[DFT (r2SCAN)] NdMo₆Sb₂Te₆ (space group R3̄, #148): crystallographic density Dx = 7.67 g/cm³, E_hull (compound itself excluded from the hull) = 100 meV/atom, total density of states (TDOS) at EF = 0.33 per eV per atom
[DFT (r2SCAN)] KBa₃ZnTa₃N₈ (space group P2₁/c, #14): B0 = 78 GPa
[r2SCAN+rVV10] PbHgS₂ (space group R3̄m, #166), neutral missing Pb atom (v_{Pb}): ΔM_tot per vacancy = 0.00 μB
[DFT (r2SCAN)] Fe₄Pd₅B (space group P1, #1): largest atomic magnetic moment = 3.32 μB, saturation magnetization = 1.14 T, spin polarization ratio at the Fermi energy (absolute value) = 46 %, energy change from FM to the most stable non-FM ordering = 23 meV per magnetic atom
[DFT (r2SCAN)] GaSi₃C₃N (space group R3m, #160): crystallographic density Dx = 4.01 g/cm³, cohesive energy per atom = 5.95 eV/atom
[DFT (r2SCAN)] Hf₁₂Ti₃₅Ru (space group Pm, #6): crystallographic density Dx = 7.33 g/cm³, E_hull (compound itself excluded from the hull) = 66 meV/atom, cohesive energy per atom = 5.12 eV/atom, total density of states (TDOS) at EF = 0.88 per eV per atom
[r2SCAN+D4] Li₃Ag₁₄HBr₁₈ (space group P31m, #157): mean atomic volume = 27.5 A^3/atom
[DFT (r2SCAN)] Nb₄Al₄Si₄C₁₁ (space group P3m1, #156): crystallographic density Dx = 4.74 g/cm³, E_hull (compound itself excluded from the hull) = 64 meV/atom, cohesive energy per atom = 6.53 eV/atom, total density of states (TDOS) at EF = 0.07 per eV per atom